Calculated properties

r2SCAN molecular dynamics gives the recoil ejection of SiF from the surface of slab of Si(100)-(2×1) with each dimer atom capped by one H and 0.8 caps per nm² subsequently exchanged for F (kick along the outward normal to the group SiF as a whole, which has 3 Si-Si bonds to the surface and whose Si lies 1.51 Å below the highest atom, 1.18 nm² cell at 0 K) (remark: this method missed its lab check on differences between elements' cohesive energies; the threshold for a recoil of one of its atoms alone could be quite different) a threshold recoil energy Eth of 8.46 eV and a ratio of the recoil energy threshold to the removal energy with atoms held fixed of 1.32.
r2SCAN molecular dynamics gives the recoil ejection of Cl from the surface of Cl-covered Si0.5Ge0.5(100)(2×1) (two Cl per dimer, one on each atom) (kick along the outward normal to the Cl atom, which has 1 Cl-Si bond to the surface and lies 0.11 Å below the highest atom, 1.22 nm² cell at 0 K) (remark: not checked against measurements) a threshold recoil energy Eth of 5.14 eV and a ratio of the recoil energy threshold to the removal energy with atoms held fixed of 1.26.
r2SCAN molecular dynamics gives the recoil ejection of Si(NH2) from the surface of β-Si3N4(0001) with surface densities of 6.0 nm⁻² for NH2 and 6.0 nm⁻² for NH (kick along the outward normal to the group Si(NH2) as a whole, which has 3 Si-N bonds to the surface and whose Si lies 2.27 Å below the highest atom, 1.50 nm² cell at 0 K) (remark: not checked against measurements; the threshold for a recoil of one of its atoms alone could be quite different) a threshold recoil energy Eth of 21.5 eV and a ratio of the recoil energy threshold to the removal energy with atoms held fixed of 1.69.
r2SCAN molecular dynamics predicts that the recoil ejection of O from the surface of a-SiO2 with 1.4 free OH/nm² (kick along the outward normal to the O atom, which has 2 O-Si bonds to the surface and lies 0.64 Å below the highest atom, 1.45 nm² cell at 0 K) (remark: not checked against measurements; a learned potential made the glass) has a threshold recoil energy Eth of 11.0 eV and a ratio of the recoil energy threshold to the removal energy with atoms held fixed of 1.18.